Crystal  System  Method  Remark  Result
interstitial oxygen near the interfaces of SiO₂ with the two polar faces of GaN  site in GaN, distance to interface 1 = 0.1 Å, GaN(0001) of Ga polarity next to SiO₂, q = 0: bound to 2 Si, q = -2: bound to 2 Ga  hybrid DFT (HSE06)  one site in one model; this method missed its lab check  thermodynamic charge transition level ε(-1/-2) referenced to the GaN valence band maximum 2.17 eV; E_c − E(-1/-2), GaN 1.04 eV; (-1/-2) charge transition level above the VBM of amorphous SiO₂ 3.22 eV; E_c − E(-1/-2), amorphous SiO₂ 4.25 eV
Si dangling bond with three N back-bonds where As replaces the Si, near the Si₃N₄/GaN interface on the polar faces  amorphous Si₃N₄ on GaN(0001̄) (N face), interface no. 2, 5.1 Å from the interface into the Si₃N₄  hybrid DFT (HSE06)  one site in one model; this method missed its lab check  thermodynamic charge transition level ε(0/-1) referenced to the GaN valence band maximum 2.81 eV
Ga vacancy-H complex in the near-interface region of Al₂O₃ on (0001) GaN  interface 1 (Al₂O₃ on Ga-polar GaN(0001)), 0.8 Å into the GaN  DFT (r2SCAN)  one site in one model; one charge is only metastable; includes a wider rearrangement of the stack; a broken-symmetry spin state; the same calculation in HSE06 missed its lab check  thermodynamic charge transition level ε(+1/0) referenced to the GaN valence band maximum -0.19 eV